Calculated properties

LuMn26Co27 [Pm-3m]; PBEsol; largest atomic moment: 2.77 μB; magnetisation: 2.00 T; size of the spin polarisation at Fermi level: 80 %; lead of parallel spins over the best other order: 39 meV per magnetic atom
Li2Fe3Ir8Al3 [Pm-3m]; r2SCAN; largest atomic moment: 3.34 μB; magnetisation: 0.69 T; size of the spin polarisation at Fermi level: 15 %; lead of parallel spins over the best other order: 68 meV per magnetic atom